DFT results

gas-phase dissociative ionization e⁻ + GaCl2(OSiMe3) → GaCl2⁺ + OSiMe3 + 2 e⁻; B2GP-PLYP-D3(BJ)//ωB97X-D3(BJ) (remark: not checked against measurements); thermochemical threshold energy at 0 K: 12.69 eV
dissociative electron attachment to gas-phase InCl₃(THF) yielding Cl⁻ and InCl₂(THF), thf: tetrahydrofuran; ωB97M-V//ωB97X-D3(BJ) (remark: not checked against measurements); thermochemical threshold energy at 0 K: 0.43 eV
electron-induced heterolytic cleavage ZnBrI → ZnI⁺ + Br⁻ in the gas phase; B2GP-PLYP-D3(BJ)//ωB97X-D3(BJ) (remark: not checked against measurements); thermochemical threshold energy at 0 K: 8.78 eV
NbOCl + Cl⁺ + 2e⁻ channel in the electron ionization of gas-phase NbOCl₂; ωB97M-V//ωB97X-D3(BJ) (remark: not checked against measurements); thermochemical threshold energy at 0 K: 17.80 eV
gas-phase dissociative electron attachment e⁻ + HfCpH → HfCp⁻ + H; B2GP-PLYP-D3(BJ)//ωB97X-D3(BJ) (remark: not checked against measurements; a ground state's spin is unsure; a structure keeps a stray imaginary mode; spin-contaminated); thermochemical threshold energy at 0 K: 2.74 eV
gas-phase ion-pair formation e⁻ + Ru(cod)(CO)2 → Ru(CO)2⁻ + cod⁺ + e⁻, cod: 1,5-cyclooctadiene; r2SCAN-D4//ωB97X-D3(BJ) (remark: not checked against measurements); thermochemical threshold energy at 0 K: 9.63 eV
reaction PtCl₃(g) + e⁻ → PtCl₂(g) + Cl⁻(g); ωB97M-V//ωB97X-D3(BJ) (remark: not checked against measurements); thermochemical threshold energy at 0 K: -1.75 eV
gas-phase dissociative electron attachment e⁻ + InPhCl2 → InPhCl + Cl⁻; ωB97M-V//ωB97X-D3(BJ) (remark: not checked against measurements); thermochemical threshold energy at 0 K: 0.41 eV
the gas-phase dissociative electron attachment e⁻ + Si(OH)(OMe)2 → Si(OMe)2 + OH⁻; r2SCAN-D4//ωB97X-D3(BJ) (remark: not checked against measurements); thermochemical threshold energy at 0 K: 1.94 eV
gas-phase dissociative electron attachment e⁻ + Mo(NtBu)2(NMe2) → Mo(NtBu)(NMe2) + NtBu⁻; ωB97M-V//ωB97X-D3(BJ) (remark: not checked against measurements); thermochemical threshold energy at 0 K: 4.43 eV
gas-phase ion-pair formation e⁻ + Ta(tBu)F4 → Ta(tBu)F3⁺ (rearranged) + F⁻ + e⁻; r2SCAN-D4//ωB97X-D3(BJ) (remark: not checked against measurements); thermochemical threshold energy at 0 K: 9.27 eV
reaction SiH₂(OH₂)(g) + e⁻ → SiH(OH₂)(g) + H⁻(g); PBE0-D3(BJ)//ωB97X-D3(BJ) (remark: not checked against measurements); thermochemical threshold energy at 0 K: 2.55 eV
gas-phase dissociative electron attachment e⁻ + Zn(OH)(iPr-amd) → Zn(OH) + iPr-amd⁻, iPr-amd: N,N'-diisopropylacetamidinato; PBE0-D3(BJ)//ωB97X-D3(BJ) (remark: not checked against measurements); thermochemical threshold energy at 0 K: 1.83 eV
NH₂⁻ + WCl₃ fragmentation channel in DEA to gaseous WCl₃(NH₂); r2SCAN-D4//ωB97X-D3(BJ) (remark: not checked against measurements); thermochemical threshold energy at 0 K: 3.05 eV
the gas-phase dissociative electron attachment e⁻ + TiCpMe2 → TiCpMe + CH3⁻; ωB97M-V//ωB97X-D3(BJ) (remark: not checked against measurements); thermochemical threshold energy at 0 K: 2.44 eV
gas-phase dissociative electron attachment e⁻ + Zr(CH2tBu)Cl3 → Zr(CH2tBu)Cl2⁻ + Cl; PBE0-D3(BJ)//ωB97X-D3(BJ) (remark: not checked against measurements; a ground state's spin is unsure); thermochemical threshold energy at 0 K: 4.07 eV
electron-induced heterolytic cleavage MoClI → MoCl⁺ + I⁻ in the gas phase; B2GP-PLYP-D3(BJ)//ωB97X-D3(BJ) (remark: not checked against measurements); thermochemical threshold energy at 0 K: 7.88 eV
gas-phase dissociative ionization e⁻ + AlMe2(acac) → AlMe(acac) + CH3⁺ + 2 e⁻, acac: acetylacetonato; B2GP-PLYP-D3(BJ)//ωB97X-D3(BJ) (remark: not checked against measurements); thermochemical threshold energy at 0 K: 13.47 eV
gas-phase ion-pair formation e⁻ + ZrMeCl → ZrMe⁺ + Cl⁻ + e⁻; ωB97M-V//ωB97X-D3(BJ) (remark: not checked against measurements; a ground state's spin is unsure); thermochemical threshold energy at 0 K: 7.77 eV
gas-phase ion-pair formation e⁻ + BCl2(OSiMe3) → BCl2⁺ + OSiMe3⁻ + e⁻; ωB97M-V//ωB97X-D3(BJ) (remark: not checked against measurements); thermochemical threshold energy at 0 K: 10.88 eV
electron-attachment-induced fragmentation of vapor-phase CClI₃ into CI₃⁻ and neutral Cl; ωB97M-V//ωB97X-D3(BJ) (remark: not checked against measurements); thermochemical threshold energy at 0 K: 0.47 eV
gas-phase dissociative ionization e⁻ + GaMe2(NC4H8) → GaMe(NC4H8)⁺ + CH3 + 2 e⁻, ligand: pyrrolidino; B2GP-PLYP-D3(BJ)//ωB97X-D3(BJ) (remark: not checked against measurements); thermochemical threshold energy at 0 K: 9.12 eV
the gas-phase dissociative ionization e⁻ + GeMeBr2 → GeBr2⁺ + CH3 + 2 e⁻; B2GP-PLYP-D3(BJ)//ωB97X-D3(BJ) (remark: not checked against measurements); thermochemical threshold energy at 0 K: 10.87 eV
gas-phase ion-pair formation e⁻ + V(O)Me → VMe⁺ + O⁻ + e⁻; ωB97M-V//ωB97X-D3(BJ) (remark: not checked against measurements; unsure, as CCSD(T) disagrees; a structure keeps a stray imaginary mode); thermochemical threshold energy at 0 K: 11.44 eV